DFT results

CsK2Au2, film, in (100) orientation,, around 10 Å in thickness, indices relative to the ordered structure's axes, outermost K exchanged for Na by N12 → WF 2.2 eV
monoclinic In3Al2P5 [Cm], neutral vacancy on the Al sublattice (site 1 of 2), relative to the pure elements, supercell of 30 atoms by PBEsol → defect formation energy 3.9 eV
tetragonal TiPd3Zn2 [P4/mmm], (110) facet, 8.1 Å thick by PBEsol → DOS within ~0.2 eV of EF 0.775 states/eV per atom, largest local magnetic moment (spin contribution) 0.000 μB
tetragonal CaMgGe [P4/nmm], As atom occupying a Ge lattice site, 1/8 substitution by HSE06 → theoretical maximum bandgap in the neighbourhood of the Fermi energy 0.632 eV, theoretical energy of the lowest unoccupied state relative to the highest occupied state 0.000 eV
tetragonal Ca2Pd2Bi [P4/mbm] by PET-MAD-S 1.6 (machine-learned potential) (remark: doubtful: it relaxed to a cell whose proportions differ from the given one's by over 8%) → volume 23 Å³ per atom
Rh4Co5 [I4/mmm], (100) surface, 7.7 Å film by HSE06 (remark: doubtful) → WF 4.5 eV
Sc3ZnAl3Ge2 [P31m], Sn substituting for Ge, 1 in 6 by PET-OMat-S (machine-learned potential) → substitutional energy 0.7 eV
tetragonal TiIrAl2 [I-4m2], (100) facet, 7.8 Å thick by MS-B86bl → WF 4.2 eV
rhombohedral Sc8C3Se4O [R-3m], S atom occupying a Se lattice site (site 1 of 2), 1/8 substitution by HISS → DOS within ~0.4 eV of EF 0.230 states/eV per atom
trigonal Y2Pt4InGa [P-3m1], (10-10) facet, 7.7 Å thick by PBEsol → specific surface energy 1.8 J/m²
VWB4 [Pmmm] by r2SCAN-L → DOS within ~0.4 eV of EF 0.484 states/eV per atom
Li2UN2 [P-3m1], C substituting for N, 1 in 18 by PET-OMat-S (machine-learned potential) → substitutional energy 2.2 eV
Na2LiTlCl6 [R3], neutral Tl vacancy, 40-atom cell by LDA → theoretical energy of the lowest unoccupied state relative to the highest occupied state 0.756 eV
monoclinic Ti4Co3NiSi4 [Pm] by OFR2 (remark: doubtful: it includes the strain energy of another functional's geometry) → excess enthalpy over a mechanical mixture of Pnma TiCoSi and Pnma TiNiSi 6.028 meV/atom
Mg4NiO5 [C2/m], (100) surface, 8.6 Å film by HISS → electron affinity 3.5 eV
trigonal Cd2HgTe3 [P3m1], neutral vacancy on the Hg sublattice (site 1 of 2), 36-atom simulation cell by HSE06 → theoretical energy of the lowest unoccupied state relative to the highest occupied state 0.000 eV